First-principles data

a free-standing (001) film of 6 cation layers cut from anatase (I41/amd) TiO2, 2×2 cell, with 2 × (O added as a peroxide) on each face per 57 Å² cell
functional: r²SCAN on r²SCAN+rVV10 geometries
remark: not checked against measurements; these methods wrongly put other TiO2 phases below rutile
E − E(bulk P42/mnm rutile + free O2) at 0 K: 321.1 meV per cation
energy of the parent bulk crystal relative to bulk rutile (P42/mnm): -42.5 meV per cation